DFT results

| Crystal | Symmetry | Case | Theory | Electron effective mass [m_e] |
|---|---|---|---|---|
| CaC2-type BaO2 | - | at p = 7.5 GPa | PBEsol | 0.54 |
| Al3PAs2 | I-4m2 | on the lattice of Al3PSb2 | r2SCAN | 0.10 |